Relaxed structures from a DFT study of the aqueous oxidation of the Ge-Ge bond of Ge(OH)3-GeH3 (a cluster model of germanium) by H2O2 with F⁻; 3 further explicit waters, its parts already together, multistep oxidation

They can include metastable forms and fragments. Learned potentials proposed many of the starting structures.

The reactants' complex (1 F, 2 Ge, 14 H and 8 O atoms, charge -1, singlet), relaxed in B3LYP-D4 in a continuum of water:
25
pbc="F F F"
O -2.422 1.448 0.493
Ge -1.054 0.44 1.086
O 0.377 1.401 0.517
O -1.022 -1.104 0.149
Ge -1.179 -0.002 3.472
O -0.179 2.472 -1.901
O -1.454 1.831 -2.126
F -0.766 -0.587 -2.38
O 1.815 -0.495 -2.654
O 2.49 -0.231 0.011
O 1.173 -2.507 0.971
H -2.249 1.686 -0.448
H 1.181 0.826 0.384
H -0.926 -0.934 -0.837
H 0.091 -0.768 3.868
H -2.434 -0.845 3.741
H -1.257 1.346 4.202
H 2.012 0.311 -3.154
H -1.196 0.863 -2.296
H 2.323 -0.314 -0.96
H 0.819 -0.519 -2.584
H 0.074 2.14 -0.993
H 2.146 -1.076 0.381
H 0.33 -2.097 0.65
H 1.308 -3.284 0.408

The products' complex (1 F, 2 Ge, 14 H and 8 O atoms, charge -1, singlet), relaxed in B3LYP-D4 in a continuum of water:
25
pbc="F F F"
O 1.945 -1.297 2.401
Ge 1.121 -0.139 1.332
O 1.331 1.506 1.927
O 1.763 -0.34 -0.317
Ge -1.419 -2.195 1.458
O -0.595 -0.563 1.396
O -1.188 0.666 -2.521
F 0.236 3.133 0.315
O 0.136 -1.769 -2.059
O -1.867 1.546 0.035
O 1.253 1.876 -1.74
H 2.912 -1.234 2.35
H 0.905 2.187 1.305
H 1.641 0.499 -0.856
H -0.568 -3.182 0.644
H -2.792 -1.929 0.831
H -1.507 -2.587 2.941
H -0.359 -2.449 -1.578
H -0.824 -0.236 -2.377
H -1.13 2.203 0.146
H 0.738 -1.372 -1.386
H -1.556 0.77 0.548
H -1.514 0.948 -1.632
H 0.897 2.433 -0.993
H 0.441 1.525 -2.171

An intermediate (1 F, 2 Ge, 14 H and 8 O atoms, charge -1, singlet), relaxed in B3LYP-D4 in a continuum of water:
25
pbc="F F F"
O 2.593 -0.749 0.516
Ge 1.28 0.412 -0.143
O 0.516 -0.782 -1.314
O 0.368 0.431 1.443
Ge 2.762 2.173 -0.945
O -1.55 1.639 -0.109
O -0.279 1.759 -0.799
F -0.806 1.957 -3.106
O -2.201 -0.767 -1.097
O -0.264 -2.077 2.249
O -2.732 -2.366 1.113
H 2.204 -1.443 1.072
H 0.999 -1.623 -1.278
H -0.565 1.858 -2.076
H 4.189 1.615 -1.101
H 2.262 2.705 -2.298
H 2.766 3.316 0.085
H -1.912 0.772 -0.46
H -0.013 -1.147 2.006
H -1.232 -0.901 -1.234
H -0.48 0.899 1.301
H -0.217 -2.111 3.215
H -2.429 -1.343 -0.329
H -3.389 -1.952 1.693
H -1.871 -2.278 1.597
